DFT results

[r2SCAN ΔSCF on r2SCAN+rVV10 geometries] AlN(0001) with 3/4 ML of F (1 ML = one per top-layer Al atom), surface Al atom (bonded to 3 N, and to Cl of the adsorbate; 1.7 Å below the adsorbate-free surface's top heavy atom; one of 3 alike) beside intact adsorbed SiCl4, surface coverage 1.00 nm⁻² (remark: its lab check passed, but had no case like this; the slab has an unscreened polarization field; the slab's own field lowers the top's lines by roughly 0.55 eV against the substrate's; at best metastable, as a reacted form is lower; a bond of the surface opens): core-level Al 2p3/2 binding-energy shift (relative to the substrate's own line) = 0.51 eV, initial-state part of the Al 2p3/2 shift (relative to the substrate's own line) = 0.43 eV
[PBEsol ΔSCF on r2SCAN+rVV10 geometries] bare α-Al2O3(1-102), surface Al atom (bonded to 5 O, and to O of the adsorbate; 0.3 Å below the adsorbate-free surface's top heavy atom; one of 2 alike) beside intact adsorbed acetylacetone (enol), coverage 0.82 per nm² (remark: at best metastable, as a reacted form is lower): core-level Al 2p3/2 binding-energy shift (relative to the substrate's own line) = 0.16 eV